AlMeCl2 adsorbed on fluorinated monoclinic HfO2(-111), with 18.3 F per nm², molecularly adsorbed at 0.76 per nm² by r2SCAN+rVV10 (remark: the surface is metastable, as it has a lower form; a bond of the surface opens) → shortest adsorbate–surface Cl–Hf distance 2.56 Å, shortest adsorbate–surface Al–F distance 1.78 Å, largest Δd(Al-Cl) on adsorption 0.220 Å, largest Δd(Al-C) on adsorption -0.004 Å, largest Δd(C-H) on adsorption 0.003 Å